Formula; Symmetry; System; Functional; Remark; Result
V; Pm-3n; -; r2SCAN+rVV10; -; density of states within about 0.4 eV of the Fermi level 1.260 states/eV per atom
ScLa4; #166; pressurized to 0.5 GPa; r2SCAN; -; lowest optical phonon at the zone centre (negative if imaginary) 26.00 cm⁻¹
MoPtAl2; P4/mmm; -3% biaxial strain in the (001) plane, other dimensions held; r2SCAN; -; "mean distance to the nearest neighbour 2.628 Å; shortest distance from Pt to its first shell of neighbours 2.628 Å; longest distance from Pt to its first shell of neighbours 3.360 Å"
Al6C3Te2S; #5; -; LDA; -; density of states within about 0.4 eV of the Fermi level 0.213 states/eV per atom
ScInN2; R-3m; -; PBEsol; -; bulk modulus 196 GPa
hafnium monosulfide; #194; -; PET-OMat-S (machine-learned potential); without LO-TO splitting; highest zone-center phonon 322 cm⁻¹
SnGa2S; #122; -; r2SCAN; -; formation energy -0.3 eV per atom
Mg2LaZnP3; P63/mmc; -; PBEsol; -; bulk modulus 68 GPa
Hg4Se3Te; #160; +2.4% (11-20) biaxial strain; PBEsol; without LO-TO splitting; highest zone-center phonon 164 cm⁻¹
NaRbO; #166; -; PBEsol; "doubtful: it relaxed to a cell whose proportions differ from the given one's by over 8%; without LO-TO splitting"; highest zone-center phonon 342 cm⁻¹
CN; #58; -; HISS; -; theoretical smallest direct gap 7.140 eV
PbSi3CGe3; Amm2; -; LDA; -; density of states within about 0.2 eV of the Fermi level 0.272 states/eV per atom
SnGe3; #166; uniaxially strained by +3% along [11-20], zero transverse strain; HSE06; -; "density of states within about 0.2 eV of the Fermi level 0.030 states/eV per atom; energy relative to the unstrained cell 8.325 meV/atom; uniaxial stress, positive in tension 3.357 GPa"
Zn5CdTe6; #25; -; M08-HX; -; theoretical band gap 4.7 eV
GaAgSi5; #123; -; r2SCAN; -; theoretical band gap 0.0 eV
Rh3V2Mg; #123; -; PBEsol; -; magnetic moment 0.0 μB per atom